Simulation summary

At the PET-MAD-S 1.6 (machine-learned potential) level, L12 titanium trialuminide (applied [110]–[001] shear of +3%) shows a minimum optical phonon frequency ω_min at the Γ point (imaginary modes negative) of 268.8 cm-1.

At the r2SCAN level, Bi2S2Se (Immm) shows a theoretical density of 6.182 g/cm³, an average nearest-neighbor distance ⟨d_NN⟩ of 2.828 Å, a unit cell dimension a of 4.106 Å, a cell parameter along the b axis of 5.564 Å, a c lattice constant of 13.20 Å and an average distance from the Bi site to its 6 nearest neighbors of 2.854 Å.